Within r2SCAN, Ra2LaOsO6 [Fm-3m] (+3% biaxial strain in the (001) plane) is found to have a magnetic moment of 0.30 μB/atom.
Within HSE06, VAu2 [Cmcm] (-1% biaxial strain in the (001) plane) is found to have a magnetic moment of 0.00 μB/atom.
Within GAM, FeMn₃Hf₂ [R-3m, No. 166] is found to have a magnetic moment of 0.84 μB/atom.
Within PBEsol, MnCo4Al5 [P4/mmm] (+0.75% uniaxial strain along [100]) is found to have a magnetic moment of 0.18 μB/atom.
Ni₉ScY₂ [R-3m, No. 166] (at 1.5 GPa) was studied in BEEF-vdW, where its magnetic moment equals 0.04 μB/atom.
Within HSE06, TiNbMo2O6 [R3] (at 5 GPa) is found to have a magnetic moment of 0.30 μB/atom.
Al₃Cu₂Gd [P6/mmm, No. 191] was studied in rMS-RPBEl, where its magnetic moment equals 1.19 μB/atom.
Within r2SCAN, Pd₄Pt₃Fe₄Mn [Pmmm, No. 47] (+1.5% shear strain between [100] and [010]) (remark: not the ground state) is found to have a magnetic moment of 1.61 μB/atom.
Al₂NiCoIr₂Hf₂ [P-4m2, No. 115] (+1% uniaxial strain along [100]) was studied in r2SCAN, where its magnetic moment equals 0.15 μB/atom.
Within HSEsol, MnCuSrGe₂ [I-4m2, No. 119] (+3% uniaxial strain along [001], other dimensions held) is found to have a magnetic moment of 0.84 μB/atom.
Within PBEsol, Ru4Co2MnNi [Amm2] is found to have a magnetic moment of 0.16 μB/atom.
Within LDA, PdFe₇ [I4/mmm, No. 139] (on the lattice of Fe7Ni) is found to have a magnetic moment of 1.82 μB/atom.
TiPrGe [P4/nmm, No. 129] was studied in r²SCAN+SOC (remark: doubtful), where its magnetic moment equals 1.30 μB/atom.
Within GAM, W3FeS4 [P-1] is found to have a magnetic moment of 0.48 μB/atom.
Within PBEsol, Cr3Fe5 [Cmmm] (+1% biaxial strain in the (001) plane) (remark: doubtful) is found to have a magnetic moment of 0.40 μB/atom.
Pt5NiSb [P4/mmm] was studied in PBEsol, where its magnetic moment equals 0.00 μB/atom.